DFT results

According to GGA-PBEsol, a symmetric Σ7 (321)[-111] tilt grain boundary in RuAl (CsCl structure) decorated with S on Al sites (areal solute density 1.0 atoms/nm²) (remark: not checked against measurements) has a segregation energy relative to the equivalent site in bulk RuAl (negative if bound), most stable site of -0.90 eV.